First-principles data

Calculations on ordered MgGeP1.5Sb0.5 (C2) with r2SCAN yield a mh* (harmonic average over directions) of 0.257 m0, a GH of 30.62 GPa, a Young's modulus E in the Hill approximation of 79.05 GPa, a Poisson's ratio (Voigt–Reuss–Hill average) of 0.291, a speed of sound (longitudinal, polycrystalline) of 5.423 km/s and an isotropic aggregate VS of 2.945 km/s.

With r2SCAN, we obtain for a CaNiIn2(001) slab (Cmcm) (3.8 Å slab) a work function φ of 3.72 eV.

With LDA, we obtain for a BaRhCu2(11-20) slab (R3m) (8.6 Å slab) a DOS within ~0.2 eV of EF of 0.538 states/eV per atom.

Calculations on Mn substituting for Cd in Cd2GeAs4 (Pnma) (1 in 8) with mBEEF yield a total magnetic moment per cell of 5 Bohr magnetons and a maximum local spin moment of 4.356 Bohr magnetons.

Calculations on In5AlP4Sb2 (Pm) with r²SCAN+rVV10 (remark: doubtful: the gap is so narrow that the bands may be crossed or inverted) yield a calculated Eg of 0.06 eV.

With PBEsol, we obtain for a neutral Al-on-V antisite (site 1 of 2) in MgV4AlC2 (P-6m2) (32-atom cell) a DOS within ~0.4 eV of EF of 0.610 states/eV per atom.

With HSE06, we obtain for CsH2N (P2_1/m) a lattice parameter a of 5.214 Å, a b of 4.329 Å, a c lattice constant of 6.762 Å, a mass per unit volume of 3.297 g/cm³, a mean NN distance of 1.539 Å and a β (conventional cell) of 100.7 deg. Experiment gives CsH2N (tetragonal, P4/nmm) a density of 3.6 g/cm³.

Calculations on Nb2VC2 (C2/m) with r2SCAN yield an atomic volume of 12.2 Å³ per atom.

Calculations on a MgCd2STe2(11-20) slab (P3m1) (6.6 Å slab) with PBEsol yield a surface formation energy of 0.32 J/m².

Calculations on a boron atom occupying a tin lattice site in Ca2SnO4 (Pbam) (1/4 substitution) with PBEsol yield a ΔE_sub of 1.50 eV.

Calculations on a Hf2Nb3C2N3(100) slab (C2/m) (4.6 Å slab) with HSE06 yield a calculated Eg of 0.00 eV.

With r2SCAN, we obtain for the (010) surface of Hf2ZrCoCu2Al3 (Amm2) (16.7 Å film) a mean NN distance of 2.498 Å, a slab thickness between the outermost nuclei of 15.30 Å and a closest atom–atom distance of 2.349 Å.

With r²SCAN+SOC, we obtain for a neutral Rh vacancy (5-fold site) in Sr2Rh3PdGe4 (P-4m2) (30-atom cell, from the pure elements) (remark: doubtful: it includes the strain energy of another functional's geometry) a defect formation enthalpy ΔHf of 1.49 eV.

Calculations on a bromine atom occupying a selenium lattice site in Cu3NbSeTe3 (R3m) (1/4 substitution) with r2SCAN yield a ΔE_sub of 1.26 eV.

Calculations on Ba3AuAg3 (C2/m) with r2SCAN yield a lattice parameter a of 12.18 Å, a b of 4.735 Å, a c lattice constant of 17.24 Å, a mass per unit volume of 6.641 g/cm³, a mean NN distance of 3.096 Å and a β (conventional cell) of 110.2 deg.

With r²SCAN+D4, we obtain for ordered InTe0.5Se0.5 (Cm) a calculated Eg of 0.88 eV.

With rVV10, we obtain for an atomically thin sheet of Sb2SSeI2 (Pm) (1 monolayer) a mh* (harmonic average over directions) of 0.839 m0.

Calculations on neutral interstitial nitrogen in TaW (P-1) (supercell of 32 atoms) with HSEsol yield a DOS within ~0.4 eV of EF of 0.501 states/eV per atom.

Calculations on a neutral zinc vacancy in Ba2Zn2AsSbF2 (P4mm) (32-site supercell, all Δμ = 0 relative to the elemental phases) with HSE06 (remark: doubtful: it includes the strain energy of another functional's geometry) yield a defect formation enthalpy ΔHf of 1.84 eV.

With r2SCAN, we obtain for an YWN3(010) slab (Ama2) (14.5 Å slab) an ionization energy of 4.92 eV.

Calculations on a Ti3W(001) slab (Cmcm) (4.4 Å slab) with HSE12s (remark: doubtful: it includes the strain energy of another functional's geometry) yield a surface formation energy of 2.12 J/m².

With SCAN+rVV10, we obtain for the (110) surface of LiCl (F-43m) (3.8 Å film) a surface formation energy of 0.31 J/m².

Calculations on a neutral nickel vacancy in MnRh4NiGa2 (P4/mmm) (32-site supercell, all Δμ = 0 relative to the elemental phases) with PET-OMat-S (machine-learned potential) yield a defect formation enthalpy ΔHf of 0.74 eV.

Calculations on NbPtS2Se2 (Pm) with HSE06+D3(BJ) (remark: doubtful: it includes the strain energy of another functional's geometry) yield a ΔHf of -0.65 eV/atom.